Calculated properties

Crystal, Symmetry, Case, Functional, Remark, Maximum power factor divided by relaxation time at room temperature [×10¹⁰ W/(m K² s)], Maximum power factor divided by relaxation time at 600 K [×10¹⁰ W/(m K² s)], Maximum power factor divided by relaxation time at 900 K [×10¹⁰ W/(m K² s)]
BaSrMg2F8, I-4, electrons, r2SCAN with spin–orbit coupling, -, 3.1, 8.5, 15
Ca3Ge2As4, P21/c, conduction-band electrons, r2SCAN with spin–orbit coupling, "The undoped crystal's own electrons and holes change the coefficient by 10 μV/K or more up to 10¹⁸ per cm³ at 900 K, and the second set's often at heavier doping and lower temperature too. Those values hang on the gap, and on giving electrons and holes the same relaxation time. r2SCAN usually makes a gap too narrow. In the DFT code and without spin-orbit coupling, HSE06 gives these bands a gap of 1.22 eV", 12, 27, 39